DFT results

Compound & Case & Functional & B–N_LG distance (LG: leaving group) [Å] & abs(ν$_{imag}$) [cm-1] \\
\hline
third transition state in the aqueous cleavage of the B-N bond of B(NH2)(OH)-NHB(NH2)2 (a cluster model of boron nitride) by H3PO4 & 3 further explicit waters, etchant at 1 mol/L, associative path; at this point: B-N breaks & B3LYP-D4/C-PCM & 2.461 & 142 \\